{"compound": "Ir(111), with a quarter layer of O in fcc hollows (2×2)", "system": "reaction RuCp2 → Ru(C5H5)* + C5H5* (dissociative adsorption), surface cell area 1.02 nm²", "method": "RPBE//r2SCAN+rVV10", "remark": "r2SCAN+rVV10 missed its lab check on barriers; a lower path may exist; the saddle covers only part of the step", "activation energy with respect to the adsorbed reactant [eV]": 0.40, "ΔE_TS with reactants at infinite separation as reference [eV]": 1.71, "reverse activation barrier with an intermediate as starting state [eV]": 0.02, "overall reaction barrier, maximum energy rise from any state to a subsequent state [eV]": 1.71}
{"compound": "ZnO (space group P63mc) doped with 1.2×10²¹ cm⁻³ I (2.78% of the O sublattice)", "system": "without spin-orbit coupling, periodic arrangement of neutral dopant atoms, undoped bulk r2SCAN cell dimensions", "method": "HSE06 on r2SCAN geometries", "remark": "not checked against measurements", "ΔE_V on doping (host-core aligned) [eV]": 0.057, "unfolded spectral weight of the valence band maximum [%]": 81, "atom-projected weight of I at the valence band edge E_V [%]": 8.5, "E_C(doped) − E_C(undoped) with the host cores aligned [eV]": -0.094, "unfolded spectral weight of the conduction band minimum [%]": 95, "projection of the CBM state onto I [%]": 1.3}
{"compound": "bare CoSi2(111), ending in a Si-Co-Si trilayer", "system": "reaction BuSH → SBu* + H* (by S-H scission; BuSH = butanethiol), 1.10 nm² cell", "method": "RPBE//r2SCAN+rVV10", "remark": "r2SCAN+rVV10 missed its lab check on barriers", "energy barrier with respect to the adsorbed state [eV]": 0.50, "ΔE‡ relative to the separated reactants [eV]": 0.35}
{"compound": "the gas-phase ion-pair formation e⁻ + TaCl2Br3 → TaCl2Br2⁺ + Br⁻ + e⁻", "method": "ωB97M-V//ωB97X-D3(BJ)", "remark": "not checked against measurements", "thermodynamic threshold energy at 0 K [eV]": 6.60}
{"compound": "pristine surface of amorphous Al2O3", "system": "surface Al atom (bonded to 4 O, and to Cl of the adsorbate; 1.0 Å below the adsorbate-free surface's top heavy atom) beside intact adsorbed HfCl4, adsorbed at a surface density of 0.90 × 10¹⁴ per cm²", "method": "PBEsol ΔSCF on r2SCAN+rVV10 geometries", "remark": "its lab check passed, but had no case like this; one small patch, and a learned potential made the glass; at best metastable, as a reacted form is lower", "Al 2p3/2 binding energy shift relative to the substrate peak [eV]": 0.51}
{"compound": "Au5 Sr1", "space_group": "No. 191", "system": "r2SCAN-optimized geometry", "method": "r2SCAN + Boltzmann transport with a constant mean free path", "remark": "this method missed its lab check", "normal Hall coefficient at 295 K (low field along a, negative for n-type conduction) [×10⁻¹⁰ m³/C]": -2.33, "R_H (ordinary, B → 0, B ∥ c, T = 295 K, negative if electron-like) [×10⁻¹⁰ m³/C]": -4.61, "orientation-averaged normal Hall coefficient at 295 K (low field, negative for n-type conduction) [×10⁻¹⁰ m³/C]": -3.09}
{"compound": "gaseous Mo(iPrCp)2H2", "system": "name: dihydridobis(isopropylcyclopentadienyl)molybdenum", "method": "ωB97M-V//ωB97X-D3(BJ)", "energy of the relaxed cation relative to the cation at the neutral geometry [eV]": -0.18}
{"compound": "second transition state in the aqueous cleavage of the Si-N bond of Si(NH2)2F-NHSiH3 (a cluster model of silicon nitride) by acid hydrolysis with H3O⁺", "system": "6 further explicit waters, etchant at 1 mol/L, associative path; at this point: 2 H transfers", "method": "B3LYP-D4/C-PCM", "Si–N(leaving group) distance [Å]": 1.726, "imag. freq. (abs. value) [1/cm]": 548}
{"compound": "m-HfO2", "system": "nearest-neighbor C(O)–H(i) pair, O site, CN = 4 (Hf), d_avg = 2.20 Å, M = 1 μB (q = 0), 0 μB (q = -1), metastable at q = 0", "method": "HISS", "remark": "one charge is never the lowest (negative U); this method missed its lab check", "(0/-) thermodynamic transition level above the valence band edge [eV]": 3.25, "(0/-) thermodynamic transition level below the conduction band edge [eV]": 3.33}
{"compound": "amorphous phase of In-Ga-Zn-O with 2:1:1 cation stoichiometry", "system": "O atom (bonded to 3 In; 3.51 Å from the defect) at an O vacancy holding two H (charge +2; as one H on metal and a hydroxyl; the missing O was bonded to 3 In; nearest metals In at 1.9 Å, In at 2.1 Å, In at 2.3 Å, In at 3.1 Å and Ga at 3.3 Å)", "method": "DFT (r2SCAN)", "remark": "not checked against measurements; a learned potential made the glass; without the cell's charged background, about 0.2 eV higher per unit of positive charge; with the core hole its sign may differ", "initial-state ΔBE(O 1s) vs. the O mean in the defect-free film [eV]": -0.56, "O 1s BE shift (initial state only, same atom, defective minus pristine) [eV]": 0.34}
{"compound": "pseudomorphic Ag on Hf(0001)", "method": "r2SCAN+rVV10", "remark": "this method missed its lab check on wetting; the slab's magnetism may be an artefact", "ΔE_f (ML 1) per atom vs. unstrained bulk metal, negative for wetting [eV]": -0.40, "energy change per atom on transferring metal from its unstrained bulk to monolayer 2 [eV]": 0.16, "energy change per atom on transferring metal from its unstrained bulk to monolayer 3 [eV]": 0.20, "change in surface energy on adding the first monolayer, relative to the bulk metal [J/m2]": -0.73, "binding energy per atom of the first monolayer relative to free atoms (positive = bound) [eV]": 3.57, "energy of the substrate-capped first monolayer relative to the uncapped overlayer, per film atom [eV]": 0.96}
{"compound": "gas-phase ion-pair dissociation e⁻ + RhCl(NH2) → Rh(NH2)⁺ + Cl⁻ + e⁻", "method": "ωB97M-V//ωB97X-D3(BJ)", "remark": "not checked against measurements; a ground state's spin is unsure", "thermodynamic threshold energy at 0 K [eV]": 7.30}
{"compound": "O vacancy in the vicinity of the a-Al2O3/a-ZrO2 interface", "system": "5.6 Å from interface 2 on the amorphous ZrO2 side, bonded to 3 Zr atoms, E_F at the valence-band top of amorphous ZrO2, relative to molecular O2", "method": "HISS", "remark": "one site in one model; a nearby site is lower; a lower state of another sort isn't counted; not checked against measurements", "defect formation energy E_f for q = +1 [eV]": 2.10}
{"compound": "pristine W(110)", "system": "inhibitor layer of 3-hexyne (bound by hexyne → C6H9* + ½ H2), 1.48 nm² surface unit cell", "method": "r2SCAN+rVV10", "remark": "this method missed its lab check on layers' densities and losses", "coverage-dependent reaction energy per added molecule (0 to 0.7 molecules per nm²) [eV]": -4.07, "coverage-dependent reaction energy per added molecule (0.7 to 1.3 molecules per nm²) [eV]": -4.23, "coverage-dependent reaction energy per added molecule (1.3 to 2 molecules per nm²) [eV]": -3.99, "coverage-dependent reaction energy per added molecule (2 to 2.7 molecules per nm²) [eV]": -4.01, "coverage-dependent reaction energy per added molecule (2.7 to 3.4 molecules per nm²) [eV]": -2.66, "coverage-dependent reaction energy per added molecule (3.4 to 4 molecules per nm²) [eV]": -0.31}
{"compound": "one Cu atom on free-standing graphene with a six-atom hole (one ring) whose 6 rim atoms each carry one F", "method": "rev-vdW-DF2 on r2SCAN+rVV10 geometries", "remark": "the same calculation in r2SCAN+rVV10 missed its lab check; a lower state that displaces an atom of the sheet isn't counted", "E_ads at the most favorable site, referenced to the isolated atom, positive for binding [eV]": 0.44, "ΔE_min (ref. adatom on pristine sheet) [eV]": -0.06}
{"compound": "Mo(110)/a-Al2O3/Mo(110) MIM structure with 6.2 added oxygen atoms per nm²", "system": "model's 34 Al atoms bonded to five O in the amorphous Al2O3 in a stack", "method": "PBEsol on r2SCAN geometries", "remark": "atoms' shifts narrowly missed their lab check; one small model of the interface; the stack has a lower, rebuilt form; the shift's zero is unsure by a few tenths of an eV; the frozen core made Al's shifts 12% off in test molecules", "mean Al 2p binding energy shift in the initial-state approximation, relative to the average binding energy in amorphous Al2O3 at 3–5.5 Å from the metal [eV]": 0.01, "min. initial-state Al 2p BE shift vs. the mean BE in a-Al2O3, 3–5.5 Å from the metal [eV]": -0.93, "maximum initial-state Al 2p core-level shift relative to the mean line in amorphous Al2O3 3 to 5.5 Å from the metal [eV]": 0.64}
{"compound": "bare Al(111) surface", "system": "N atom (bonded to 2 C, and to Al of the surface) of intact adsorbed pyridine, adsorbed at a surface density of 0.91 × 10¹⁴ per cm²", "method": "PBEsol ΔSCF on r2SCAN+rVV10 geometries", "remark": "its lab check passed, but had no case like this", "N 1s XPS peak position on a Fermi-referenced binding-energy scale calibrated with one measured line [eV]": 399.45}
{"compound": "borophosphosilicate glass with three B and two P to 14 Si (modelled as Si28B6P4O75)", "system": "reaction B-O + NH3 → B-NH2 + H-O of one molecule with one B-O bond, at one 1.38 Å bond picked for a low transition state, with the attacked B bonded to 3 O, and the leaving O to 1 B and 1 P at an angle of 140° to the bond", "method": "PBE0-D3(BJ) on r2SCAN+rVV10 geometries", "remark": "the glass is a bond-switching model", "calculated gamma-point energy gap of the simulation cell before exposure to the molecule [eV]": 7.81, "calculated E_g(Γ) of the cell in the reactant complex [eV]": 7.58, "calculated E_g(Γ) at the transition state [eV]": 7.71, "calculated supercell band gap at Γ in the product state [eV]": 7.72}
{"compound": "2H-WSe2", "space_group": "P63/mmc", "system": "N on Se's site next to interstitial H, 2H polytype, at the measured lattice, charge 0, atom: W with 1 N at 2.10 Å and 5 Se at 2.53 Å, 2.1 Å from the defect", "method": "HSE06 ΔSCF on r2SCAN geometries", "remark": "such values missed their lab check, which had only other elements", "W 4f XPS chemical shift relative to the defect-free host [eV]": 0.12}
{"compound": "additional nickel atom in the amorphous Si3N4 matrix", "system": "in charge state +1, mean value across supercells", "method": "DD-PBE0 on r2SCAN geometries", "remark": "not checked against measurements; a learned potential made the glass; the guest binds to a flaw of the glass in some cells; a lower path may be missing", "diffusion barrier for 10 Å of travel starting at the global-minimum site [eV]": 2.48}
{"compound": "CHF3 adsorption on Ge(100)-2×1 with a single Cl on each atom of every dimer", "system": "coverage 0.78 × 10¹⁴ cm⁻², molecular state", "method": "r2SCAN+rVV10", "Q_Bader(adsorbate), net [e]": -0.02, "adsorption-induced vacuum level shift [eV]": 0.38}
{"compound": "reaction of adsorbed Al(CH3)2 with adsorbed RhCl3 to form adsorbed Al(CH3)2Cl and RhCl2 on Rh(111)", "method": "rev-vdW-DF2", "remark": "this method missed its lab check; close to its periodic image, so may depend on the cell's size; only an estimate, as no saddle converged", "reaction barrier referenced to the separately adsorbed reactants [eV]": 0.03}
{"compound": "vacancy on an O site in a stack of m-ZrO2(010) with TiN(001) electrodes on both sides", "system": "interface 2, m-ZrO2 side, 9.9 Å from the electrode's surface plane, site bonded to 3 Zr, 9.2×10¹³ /cm²", "method": "LAK", "remark": "one site in one model; not checked against measurements", "E^f at E_F of the metal electrode, vs. O2 molecules [eV]": 6.37, "energy to transfer this site's O onto an already vacant N site of the electrode (negative if energetically favourable) [eV]": 1.90, "O transfer energy from this site to the nearer interface (negative = favourable) [eV]": 0.61}
{"compound": "Si2 Ti1", "space_group": "No. 63", "system": "neutral Vac(Ti), referenced to elemental Ti", "method": "RPBE on rescaled r2SCAN geometries", "remark": "not checked against measurements", "formation enthalpy [eV]": 2.60}